Within HSE06 on r2SCAN geometries, an In atom (neighbours O at 2.05, 2.07, 2.17, 2.24 and 2.26 Å; nearest metal Ga at 3.11 Å; 2.27 Å from the defect) at an O vacancy (charge +2; the missing O was bonded to 3 In; nearest metals In at 2.3 Å, In at 2.5 Å, In at 2.7 Å, In at 3.2 Å and Ga at 3.5 Å) in amorphous InGaZnO4 (cooled at 270 K/ps) (remark: such values missed their lab check, which had only other elements; a learned potential made the glass) is found to have a C_Q(¹¹⁵In) of 337 MHz and an EFG asymmetry parameter η of 0.28.